First-principles data

compound & symmetry & functional & volume per atom [Å³/atom] \\
\hline
BiInSb2Se6 & Cm, No. 8 & r²SCAN+D4 & 28 \\
VCr2Pd & Ama2, No. 40 & GGA-PBEsol & 13 \\
Mg3Zn3B2N6 & I4mm, No. 107 & GGA-PBEsol & 10 \\
MgLaNO & Pca21, No. 29 & HSE06 & 16 \\